| Formula | Space group | System | Theory | Remark | Result |
|---|---|---|---|---|---|
| hexagonal GaN | - | complex formed by a P dopant on a N site and a Mg dopant on a Ga site (P_{N}–Mg_{Ga}), charge 0, spin 1/2, about C3v symmetry | DFT-HSE06 | - | integrated spin density summed over all Ga sites 0.04 electrons; integrated spin density summed over all Mg sites 0.06 electrons; integrated spin density summed over all N sites 0.36 electrons; integrated spin density summed over all P sites 0.55 electrons |
| β-Ga2O3 | C2/m | Mg on Ga's site next to interstitial Ga, charge +1, spin 1/2, on the Ga site with 6 O at a mean 2.00 Å, about C1 symmetry | r2SCAN on HSE06 geometries | this charge is never the stable one | integrated spin density summed over all Ga sites 0.50 electrons; integrated spin density summed over all Mg sites 0.00 electrons; integrated spin density summed over all O sites 0.50 electrons |
| zinc-blende GaP | F-43m | Pt on Ga's site, charge +1, spin 1, about Cs symmetry | PBEsol on HSE06 geometries | the ground state is unsure | integrated spin density summed over all Ga sites 0.32 electrons; integrated spin density summed over all P sites 1.18 electrons; integrated spin density summed over all Pt sites 0.50 electrons |